At the GGA-PBE level, Sn₂Cu₂Au₃Ag (space group Pm) shows a lattice constant a of 5.509 Å, a lattice constant b of 4.253 Å, a lattice constant c of 6.527 Å, a density of 11.80 g/cm³, a mean distance to the nearest neighbour of 2.718 Å and a β of the conventional cell of 101.8 °.

At the GGA-PBEsol level, Sn₆O (space group P3̄1m) (at 2 GPa) shows a lattice constant a of 5.915 Å, a lattice constant c of 5.265 Å, a density of 7.582 g/cm³, a mean distance to the nearest neighbour of 2.445 Å, a shortest distance from O to its first shell of neighbours of 2.445 Å and a longest distance from O to its first shell of neighbours of 2.445 Å.

At the GGA-PBEsol level, Ta₂TiPbSe₈ (space group Cm) (+2.4% biaxial strain in the (001) plane) shows a lattice constant a of 19.07 Å, a lattice constant b of 5.112 Å, a lattice constant c of 6.773 Å, a density of 6.331 g/cm³, a mean distance to the nearest neighbour of 2.475 Å and a shortest distance from Se to its first shell of neighbours of 2.367 Å.

At the GGA-PBEsol level, ordered Sn₀.₃₇₅Si₀.₁₂₅Ge₀.₅ (space group P3m1) (-1.2% biaxial strain in the (11-20) plane) shows a lattice constant a of 4.182 Å, a lattice constant c of 13.68 Å, a density of 5.357 g/cm³, a mean distance to the nearest neighbour of 2.504 Å, a shortest distance from Sn to its first shell of neighbours of 2.587 Å and a longest distance from Sn to its first shell of neighbours of 2.802 Å.

At the GGA-PBE level, Ni₃PtSi₄ (space group Cmc2₁) (-0.8% uniaxial strain along [010]) shows a lattice constant a of 6.846 Å, a lattice constant b of 11.44 Å, a lattice constant c of 5.322 Å, a density of 7.707 g/cm³, a mean distance to the nearest neighbour of 2.322 Å and a shortest distance from Ni to its first shell of neighbours of 2.304 Å.

According to rev-vdW-DF2, PbSiC₂ (space group Pmm2) (at 1.5 GPa) has a lattice constant a of 2.676 Å, a lattice constant b of 3.125 Å, a lattice constant c of 7.339 Å, a density of 7.014 g/cm³, a mean distance to the nearest neighbour of 1.898 Å and a shortest distance from C to its first shell of neighbours of 1.504 Å.

At the GGA-PBEsol level, α-gallium (-2% uniaxial strain along [010]) shows a lattice constant a of 4.583 Å, a lattice constant b of 7.480 Å, a lattice constant c of 4.498 Å, a density of 6.007 g/cm³, a mean distance to the nearest neighbour of 2.479 Å and a shortest distance from Ga to its first shell of neighbours of 2.479 Å. Measurements on Ga (A11, Cmce) find a = 4.52 Å (293 K, on the paper's own axes). Measurements on unstrained Ga (face-centred orthorhombic, Cmce) find a density of 5.91 g/cm³ (293 K).

According to r²SCAN, AlTi₄Si₃ (space group Pm) (-0.8% biaxial strain in the (010) plane) has a lattice constant a of 5.021 Å, a lattice constant b of 3.679 Å, a lattice constant c of 6.547 Å, a density of 4.156 g/cm³, a mean distance to the nearest neighbour of 2.493 Å and a shortest distance from Si to its first shell of neighbours of 2.408 Å.

According to GGA-PBE, VNbRu₂N₄ (space group Cm) has a lattice constant a of 5.756 Å, a lattice constant b of 5.548 Å, a lattice constant c of 5.692 Å, a density of 8.325 g/cm³, a mean distance to the nearest neighbour of 2.061 Å and a β of the conventional cell of 118.1 °.

According to r²SCAN, ordered Hf₀.₂₅Ti₀.₇₅O₂ (space group C2/m) has a lattice constant a of 9.285 Å, a lattice constant b of 6.059 Å, a lattice constant c of 4.661 Å, a density of 5.701 g/cm³, a mean distance to the nearest neighbour of 1.966 Å and a β of the conventional cell of 90.40 °.

According to GGA-PBE, Ni₂Co₂Ti₃Si₅ (space group Pmm2) (+2% biaxial strain in the (001) plane) has a lattice constant a of 3.908 Å, a lattice constant b of 3.976 Å, a lattice constant c of 11.17 Å, a density of 4.968 g/cm³, a mean distance to the nearest neighbour of 2.383 Å and a shortest distance from Ti to its first shell of neighbours of 2.370 Å.

According to GGA-PBE, InMg₅ (space group P6̄2m) has a lattice constant a of 5.556 Å, a lattice constant c of 5.153 Å, a density of 2.848 g/cm³, a mean distance to the nearest neighbour of 3.173 Å, a shortest distance from In to its first shell of neighbours of 3.174 Å and a longest distance from In to its first shell of neighbours of 3.208 Å.

According to GGA-PBEsol, MgF2 (space group Pa-3) (at 5 GPa) has a lattice constant a of 4.873 Å, a density of 3.576 g/cm³, a mean distance to the nearest neighbour of 1.991 Å, a shortest distance from Mg to its first shell of neighbours of 1.991 Å, a longest distance from Mg to its first shell of neighbours of 1.991 Å and a change in volume of -4.014 %. In experiments on MgF2 (P42/mnm) at ambient pressure, the density is 3.18 g/cm³ (Irtran-1).

According to GGA-PBEsol, ordered InP₀.₅As₀.₅ (space group P4̄m2) has a lattice constant a of 4.230 Å, a lattice constant c of 5.985 Å, a density of 5.203 g/cm³ and a mean distance to the nearest neighbour of 2.577 Å.

At the r²SCAN level, Cd₃STe₂ (space group Cm) (-2.4% biaxial strain in the (001) plane) shows a lattice constant a of 18.96 Å, a lattice constant b of 4.375 Å, a lattice constant c of 9.192 Å, a density of 5.589 g/cm³, a mean distance to the nearest neighbour of 2.652 Å and a shortest distance from S to its first shell of neighbours of 2.542 Å.

At the GGA-PBE level, vanadium dioxide (VO₂) (space group Pmc2₁) (remark: not the ground state; doubtful: the cell's symmetry or starting geometry may have kept it from a lower structure) shows a lattice constant a of 3.000 Å, a lattice constant b of 4.720 Å, a lattice constant c of 9.321 Å, a density of 4.173 g/cm³, a mean distance to the nearest neighbour of 1.832 Å and a shortest distance from O to its first shell of neighbours of 1.787 Å. Experimentally, VO2 (P21/c) has a density of 4.65 g/cm³ (specific gravity).

According to r²SCAN, tin carbide (SnC) (space group P6₃mc) has a lattice constant a of 3.569 Å, a lattice constant c of 11.67 Å, a density of 6.746 g/cm³, a mean distance to the nearest neighbour of 2.185 Å, a shortest distance from Sn to its first shell of neighbours of 2.184 Å and a longest distance from Sn to its first shell of neighbours of 2.192 Å.

According to PBE+U, VRbF₅ (space group Pmc2₁) has a lattice constant a of 5.770 Å, a lattice constant b of 7.931 Å and a lattice constant c of 10.46 Å.

At the GGA-PBEsol level, ordered Sc₀.₇₅Al₀.₂₅N (space group R3̄m) shows a lattice constant a of 3.096 Å, a lattice constant c of 30.17 Å, a density of 4.333 g/cm³ and a mean distance to the nearest neighbour of 2.174 Å.

At the GGA-PBEsol level, TiSnSr₂O₆ (space group Fm3̄m) (at 10 GPa) shows a lattice constant a of 7.823 Å, a density of 6.073 g/cm³, a mean distance to the nearest neighbour of 2.090 Å, a shortest distance from Sr to its first shell of neighbours of 2.766 Å, a longest distance from Sr to its first shell of neighbours of 2.766 Å and a change in volume of -5.085 %.

At the GGA-PBEsol level, Ag₆Cl₅I (space group Cmmm) shows a lattice constant a of 5.603 Å, a lattice constant b of 16.45 Å, a lattice constant c of 5.587 Å, a density of 6.136 g/cm³ and a mean distance to the nearest neighbour of 2.682 Å.

At the GGA-PBEsol level, Pb3Si5C4 (space group P3m1) (at 8 GPa) shows a lattice constant a of 3.268 Å, a lattice constant c of 20.37 Å, a density of 7.139 g/cm³, a mean distance to the nearest neighbour of 2.031 Å, a shortest distance from C to its first shell of neighbours of 1.619 Å and a longest distance from C to its first shell of neighbours of 1.823 Å.

At the GGA-PBE level, Au2Bi (space group Fd-3m) (at 0.5 GPa) shows a lattice constant a of 8.069 Å, a density of 15.24 g/cm³, a mean distance to the nearest neighbour of 3.017 Å, a shortest distance from Bi to its first shell of neighbours of 3.345 Å, a longest distance from Bi to its first shell of neighbours of 3.494 Å and a change in volume of -0.483 %. Measurements on Au2Bi (maldonite, Fd-3m) at ambient pressure find a = 7.98 Å and a density of 15.46 g/cm³ (directly measured).

At the GGA-PBE level, NiPd₂Co (space group P4/mmm) (-1.5% biaxial strain in the (110) plane) shows a lattice constant a of 3.823 Å, a lattice constant c of 3.581 Å, a density of 10.49 g/cm³, a mean distance to the nearest neighbour of 2.619 Å, a shortest distance from Co to its first shell of neighbours of 2.619 Å and a longest distance from Co to its first shell of neighbours of 2.744 Å.